{"formula": "RbIn3Ga2O8", "sg": "R-3m", "case": "(0001) face", "xc": "r2SCAN", "remark": "may be polar", "γ_surf [J/m²]": 1.97}
{"formula": "Zr5N6", "sg": "C2/m", "case": "(10-1) face", "xc": "r2SCAN", "γ_surf [J/m²]": 1.32}